Sn2HfGeN4 in Cm, Sb substituting for Ge, 1 in 4 | LDA (remark: doubtful: it includes the strain energy of another functional's geometry) | substitution energy: 2.75 eV
CdZnO2 in P3m1, #156, Sn_Cd defect (site 2 of 2), sublattice concentration 1/8 | PBEsol | substitution energy: -1.02 eV
Cs2SnBrI5 in I4mm, #107, Sb_Sn defect, sublattice concentration 1/4 | MACE-MPA-0+D3(BJ) (machine-learned potential) | substitution energy: 0.64 eV
RhPtO4 in Cmmm, In substituting for Rh, 1 in 4 | PET-MAD-S 1.6 (machine-learned potential) | substitution energy: -1.35 eV
PbMgSeTe in R3m, #160, Ga_Pb defect, sublattice concentration 1/7 | LDA (remark: doubtful: it includes the strain energy of another functional's geometry) | substitution energy: 0.70 eV
InAlPSb in R3m, #160, Sn_Sb defect, sublattice concentration 1/7 | PBEsol | substitution energy: 0.48 eV
Ga4Al3As7 in Cm, Ge substituting for Al (site 2 of 3), 1 in 6 | PET-MAD-S 1.6 (machine-learned potential) | substitution energy: 1.36 eV
Hf3ZrSe8 in P2/m, P substituting for Se (site 2 of 4), 1 in 16 | r2SCAN+D3(BJ) | substitution energy: 2.20 eV
LiCd5O3F5 in R3m, #160, In_Cd defect (next to 1 F and 3 O), sublattice concentration 1/10 | PET-MAD-S 1.6 (machine-learned potential) | substitution energy: -1.03 eV
Al13Os4 in P-1, #2, Fe_Al defect (site 7 of 7), sublattice concentration 1/26 | PBE | substitution energy: 0.70 eV
Sb4S3Se3 in Pmc2_1, #26, As_Se defect (5-fold site), sublattice concentration 1/12 | PBE+D3(BJ) | substitution energy: 1.48 eV
W3GeSi5 in Fmm2, V substituting for W (next to 1 Ge and 9 Si), 1 in 9 | r2SCAN+SOC (remark: doubtful: it includes the strain energy of another functional's geometry) | substitution energy: -0.47 eV
Tl in P63/mmc, Sn substituting for Tl, 1 in 36 | PET-OMat-S (machine-learned potential) | substitution energy: 0.02 eV
AuBr in Fddd, #70, S_Br defect, +2% biaxial strain in the (110) plane, 1/16 doping | r²SCAN (remark: doubtful: it includes the strain energy of another functional's geometry) | substitution energy: 0.89 eV
MnAl2O4 spinel in Fd-3m, Ag substituting for Mn, 1 in 8 | r2SCAN+rVV10 | substitution energy: 4.74 eV
In in I-43m, Pb substituting for In (site 1 of 4), 1 in 29 | SevenNet-l3i5 (machine-learned potential) | substitution energy: 0.14 eV
C in I4_1/amd, #141, N_C defect, -1% biaxial strain in the (001) plane, 1/32 doping | SCAN (remark: doubtful: it includes the strain energy of another functional's geometry) | substitution energy: 4.68 eV
beta-Si3N4, C_N defect (site 1 of 2), sublattice concentration 1/16 | vdW-DF-cx (remark: doubtful: it includes the strain energy of another functional's geometry) | substitution energy: 4.03 eV
ZrRuP in P31m, Cu substituting for Ru, 1 in 9 | r²SCAN (remark: doubtful: it includes the strain energy of another functional's geometry) | substitution energy: 0.92 eV
HfTiGa2As2 in C2, #5, Nb_Ti defect, sublattice concentration 1/6 | PET-OMAD-S (machine-learned potential) | substitution energy: 0.18 eV
Ge3Si3N8 in Cc, #9, C_N defect (site 4 of 8), sublattice concentration 1/16 | PBE+D3(BJ) (remark: doubtful: it includes the strain energy of another functional's geometry) | substitution energy: 2.62 eV
In3Al2As5 in R3m, Pb substituting for In (site 2 of 3), 1 in 12 | r2SCAN+rVV10 (remark: doubtful: it includes the strain energy of another functional's geometry) | substitution energy: 1.59 eV
LaY2LuO6 in P3m1, #156, Mg_Lu defect, sublattice concentration 1/4 | LDA (remark: doubtful: it includes the strain energy of another functional's geometry) | substitution energy: 5.36 eV
W2S3Se in P3m1, #156, N_S defect (site 3 of 3), sublattice concentration 1/12 | PET-MAD-S 1.6+D3(BJ) (machine-learned potential) | substitution energy: 1.56 eV
Sn2GeSi3N8 in Pm, #6, Al_Si defect (site 3 of 3), sublattice concentration 1/6 | PBE+D3 (remark: doubtful: it includes the strain energy of another functional's geometry) | substitution energy: 0.75 eV
In6As5Sb in Pm, #6, Se_As defect (site 4 of 5), sublattice concentration 1/10 | PBE (remark: doubtful: it includes the strain energy of another functional's geometry) | substitution energy: -0.28 eV
TiVSi4 in P2_1/m, #11, Mo_V defect, sublattice concentration 1/4 | PBEsol (remark: doubtful: it includes the strain energy of another functional's geometry) | substitution energy: 0.51 eV
orthorhombic MgGeN2 in Pna21, In substituting for Mg, 1 in 8 | LDA | substitution energy: 3.82 eV
MoS2, W_Mo defect in a sheet, sublattice concentration 1/12 | PET-OMat-S (machine-learned potential) | substitution energy: 0.20 eV
θ-Al2Cu in I4/mcm, #140, Ni_Cu defect, sublattice concentration 1/8 | MACE-MPA-0 (machine-learned potential) | substitution energy: -1.10 eV
LaZnPO in P4/nmm, Bi substituting for Zn, under -2.4% of biaxial strain in the (001) plane (on the ordered crystal's own axes), 1 in 8 | PBE | substitution energy: 3.94 eV
ZrPtS2Se2 in P3m1, #156, Y_Zr defect, sublattice concentration 1/4 | PET-OMat-S (machine-learned potential) (remark: doubtful: it includes the strain energy of another functional's geometry) | substitution energy: -0.02 eV